underdense amorphous InGaZnO4 of density 4.75 g/cm³, O atom (bonded to 1 In and 2 Ga; 3.92 Å from the defect) at interstitial H (charge -1; as a hydroxyl; nearest metals In at 2.7 Å, In at 2.8 Å, In at 2.8 Å, Ga at 2.8 Å and Ga at 2.9 Å) / HSE06 on r²SCAN geometries (remark: such values missed their lab check; a learned potential made the glass; it may ionize in a larger cell; metals trap two of the electrons, and in HSE06 such forms are almost never as stable as charge +1; includes a lasting rearrangement of the glass) / ¹⁷O quadrupole coupling constant (C_Q): 5.30 MHz
dried a-SiO2 with strained, exposed Si atoms and 1.4 free OH groups per nm², O atom (in CHO2; bonded to C, and to Si of the surface) of reacted HCOOH (split into CHO2 (on Si) and H (on O)), 0.69 nm⁻² coverage / HSE06 ΔSCF on r²SCAN+rVV10 geometries (remark: its lab check passed, but had no case like this; one small patch, and a learned potential made the glass; the surface is metastable, as it has a lower form; other products may be lower) / O 1s binding energy (referenced to the vacuum level of the adsorbate-free surface, calibrated to one measured line): 539.68 eV / oxygen 1s core-electron binding energy shift (ΔCEBE) from the same level in the substrate: 1.52 eV
clean a-HfO2 surface, reaction Hf(NEtMe)4 → Hf(NEtMe)3* + NEtMe* (Hf(NEtMe)4 = tetrakis(ethylmethylamido)hafnium), 1.19 nm² supercell / r²SCAN+rVV10 (remark: this method missed its lab check on barriers; crowded by its periodic images; one patch of a glass that a learned potential made; the adsorbed molecule has a nearly broken bond) / activation barrier relative to the adsorbed state: 0.35 eV
Ru(0001) with an adatom, reaction Ru* + 2 HCOOH(g) → Ru(HCOO)2(g) + H2(g) at the added Ru atom (originally bonded to 3 Ru), 1.57 nm² surface cell / rev-vdW-DF2//r²SCAN+rVV10 (remark: not checked against measurements; its electronic state is in doubt) / overall reaction energy per atom removed: 2.04 eV